Simulation summary

Q: What does ωB97M-V/SMD//B3LYP-D4 give for the first transition state in the aqueous cleavage of the Ge-Ge bond of Ge(OGeH3)(GeH3)2-GeH3 (a cluster model of germanium under its native oxide) by water (3 further explicit waters, in pure water, associative path; at this point: Ge-O forms and H transfer)?
A: The Ge-Ge Wiberg bond order (bond to the leaving group) is 0.77, the intrinsic atomic orbital charge on the central Ge is 0.60 e, the intrinsic atomic orbital charge on the leaving Ge is 0.06 e and the Ge-O Wiberg bond order (forming bond) is 0.52.

Task: estimate the ωB97M-V/SMD//B3LYP-D4 result for the second transition state in the aqueous oxidation of the Ge-Ge bond of GeH(OH)2-GeH3 (a cluster model of germanium) by H2O2 with F⁻ (3 further explicit waters, etchant at 1 mol/L, its parts already together, multistep oxidation; at this point: Ge-O forms, Ge-Ge breaks, O-O breaks and H transfer).
Answer: Ge-Ge Wiberg bond order (bond to the leaving group) 0.63, intrinsic atomic orbital charge on the central Ge 1.18 e and intrinsic atomic orbital charge on the leaving Ge 0.21 e

Task: estimate the ωB97M-V/SMD//B3LYP-D4 result for the third transition state in the aqueous oxidation of the Ge-Ge bond of Ge(OH)2F-GeH3 (a cluster model of germanium) by peracetic acid (3 further explicit waters, etchant at 1 mol/L, multistep oxidation; at this point: Ge-O forms, Ge-Ge breaks and O-O breaks) (remark: probably too high, as this functional overestimates saddles with a long O-O bond).
Answer: Ge-Ge Wiberg bond order (bond to the leaving group) 0.63, intrinsic atomic orbital charge on the central Ge 1.47 e and intrinsic atomic orbital charge on the leaving Ge 0.25 e